Calculated properties

Compound; Case; Theory; Remark; Result
SiC (polytype 4H, P63mc) with 7.6×10²⁰ cm⁻³ of Ge impurities at 1.56% occupancy of the C sublattice; periodically repeated neutral dopants, k site coordinated by 4 Si, r2SCAN lattice constants of the pristine host, site symmetry 3m, no SOC; r2SCAN; "not checked against measurements; another form is close in energy, and other methods may prefer it"; "band velocity relative to the undoped band's (corrected for the array's band folding, conduction band, at the level that one electron per dopant would reach) 0.97; spectral weight kept by the unfolded band (conduction band, at the level that one electron per dopant would reach) 94 %; share of the band on Ge (conduction band, at the level that one electron per dopant would reach) 1.6 %; share of the band on the replaced atom before doping (conduction band, at the level that one electron per dopant would reach) 0.7 %"
Bi-doped Si (Fd-3m, 2.3×10²⁰ cm⁻³, 0.463 at.% substitutional Bi); periodically doped with neutral impurities, r2SCAN cell parameters from before doping, excluding SOC; TASK on r²SCAN geometries; not checked against measurements; "band velocity relative to the undoped band's (corrected for the array's band folding, at the Fermi surface) 0.92; spectral weight kept by the unfolded band (at the Fermi surface) 95 %; share of the band on Bi (at the Fermi surface) 3.3 %; share of the band on the replaced atom before doping (at the Fermi surface) 0.5 %"
1.5×10²¹ cm⁻³ Sn-doped Si₃Ge (P-4m2 host, Ge-site dopant fraction 12.5%); ordered alloy supercell, periodic charge-neutral doping, pristine r2SCAN lattice constants, SOC not included; HSE06 on r²SCAN geometries; not checked against measurements; "band velocity relative to the undoped band's (corrected for the array's band folding, conduction band, at the level that one electron per dopant would reach) 1; spectral weight kept by the unfolded band (conduction band, at the level that one electron per dopant would reach) 98 %; share of the band on Sn (conduction band, at the level that one electron per dopant would reach) 4.9 %; share of the band on the replaced atom before doping (conduction band, at the level that one electron per dopant would reach) 4.4 %"
Si₃Ge (space group P-4m2) in which C replaces 6.25% of the Ge atoms (7.5×10²⁰ cm⁻³); ordered alloy supercell, periodic charge-neutral doping, pristine r2SCAN lattice constants, SOC not included; r2SCAN; not checked against measurements; "band velocity relative to the undoped band's (corrected for the array's band folding, conduction band, at the level that one electron per dopant would reach) 0.97; spectral weight kept by the unfolded band (conduction band, at the level that one electron per dopant would reach) 91 %; share of the band on C (conduction band, at the level that one electron per dopant would reach) 1.8 %; share of the band on the replaced atom before doping (conduction band, at the level that one electron per dopant would reach) 1.7 %"